Simulation summary

1. KNa2P (space group Pmmn): HSE cell volume per atom 28.1 Å³ per atom
2. HfV2B6 (space group P6/mmm): GGA-PBEsol ρ(300 K) 9.8 μΩ cm
3. Ac2NOCl (space group P3m1): MACE-MPA-0 (machine-learned potential) cell volume per atom 24.0 Å³ per atom
4. Sr3AlIn2 (space group P4/mmm): HSE (remark: doubtful) mean density of states in a window of roughly ±0.2 eV centred on EF 0.464 states/eV per atom
5. Mg2CdZn2S5 (space group R3m): PET-OMat-S (machine-learned potential) (remark: without LO-TO splitting) maximum zone-center phonon frequency (no LO-TO splitting) 387 1/cm
6. Na2Li2CaP2 (space group R-3m): GGA-PBEsol softest optical mode frequency at q = 0 (negative if unstable) 130.7 1/cm
7. NiWSe4 (space group P2/c): HSEsol (remark: doubtful: a missing or small moment may come from starting with too little spin, or none) mean density of states in a window of roughly ±0.4 eV centred on EF 0.452 states/eV per atom
8. Mg3HgSSe3 (space group Amm2): LAK computed bandgap energy 1.84 eV